With r2SCAN+rVV10, we obtain for trigonal Cs3Eu2F9 (0001) in P-3m1 a surface formation energy of 0.15 J/m^2.
With r2SCAN+rVV10, we obtain for monoclinic Pr2Cd3Sb4 in Pc a formation energy of -0.67 eV atom⁻¹.
Calculations on monoclinic KGaSe2 in C2/c with r2SCAN+rVV10 yield a net magnetic moment μ of 0.00 μ_B/atom.
With r2SCAN+rVV10, we obtain for NbSbO5 in P21/c (no spin) a formation energy of -2.21 eV atom⁻¹.